Calculated properties

La2Au7Al3 [#10] by r²SCAN => absorption of a small sphere in water (400 to 700 nm) 25 μm²/μm³, absorption of a small sphere in water (700 to 1350 nm) 5.2 μm²/μm³